Simulation summary

compound  space group  case  functional  result
ZnHgBeTe3  Imm2  -  HSE06  calculated direct band gap 1.638 eV
B2 CoAl  Pm-3m  Pt substituting for Co, 1 in 16  LDA  mean density of states in a window of roughly ±0.4 eV centred on E_F 0.560 states/eV per atom